Calculated properties

compound; symmetry; system; theory; result; experiment
InAlPAs; P3m1; +1.5% biaxial strain in the (0001) plane; AM05; "energy relative to the unstrained cell 4.817 meV/atom; mean in-plane stress, positive in tension 2.121 GPa"; -
KInS2; R-3m; -; DFT-PBEsol; "elastic constant C33 79.58 GPa; elastic constant C44 25.58 GPa; Poisson's ratio (Hill average) 0.274; longitudinal speed of sound in a polycrystal 4.640 km/s; transverse speed of sound in a polycrystal 2.588 km/s; elastic Debye temperature 299.4 K"; -
fluorite-type LaH2; Fm-3m; +2% biaxial strain in the (001) plane; DFT-PBEsol; "density 5.263 g/cm³; mean distance to the nearest neighbour 2.436 Å; shortest distance from La to its first shell of neighbours 2.436 Å; longest distance from La to its first shell of neighbours 2.436 Å; strain normal to the (001) plane -2.418 %"; unstrained LaH2 (fcc, Fm-3m): density = 5.14 g/cm³
Zn3CdS4; P-43m; -; DFT-PBEsol; volume 20.5 Å³ per atom; -